Computed values

Q: What does rev-vdW-DF2 give for the band of the O-H stretch of hydrogen-bonded OH bonded to Si (one mode per cell) at the reacting site after the step O-H* + O-HfI3* → (O)2HfI2* + HI (earlier: HfI4 binds at O-H and loses I as HI) on amorphous SiO$_2$ surface model (OH coverage = 4.1 nm⁻²) (1.5 nm² surface cell) (remark: not checked against measurements; one small patch, and a learned potential made the glass; the product may have lower forms)?
A: The infrared band strength per cell for out-of-plane polarisation is 1.2 km/mol.

Q: What does PBEsol give for the band of the C-C stretch of CH bonded to two C and Ru (mixed with the bend of CH bonded to two C and Ru; C-C stretch of CH2 bonded to two C; the highest in wavenumber of 3 such; one mode per cell) at the reacting site after the step Si-H* + Ru(EtCp)(dmpd) → Si-Ru(EtCp)* + Hdmpd (dmpd = 2,4-dimethylpentadienyl) on Si(100)-(2×1), with one H on each dimer atom (1.2 nm² cell) (remark: not checked against measurements; the product may have lower forms)?
A: The infrared band strength per cell for out-of-plane polarisation is 0.5 km/mol.

Task: estimate the PBEsol result for the band of the bend of NH bonded to two Si (one mode per cell) at the reacting site after the step N-H* + SiPh(OMe)3 → N-SiPh(OMe)2* + MeOH on β-Si$_3$N$_4$(0001) with surface densities of 6.0 nm⁻² for NH$_2$ and 6.0 nm⁻² for NH (1.5 nm² surface cell) (remark: not checked against measurements; the product may have lower forms; rough, from few k-points).
Answer: IR intensity per cell summed over both in-plane directions 63 km/mol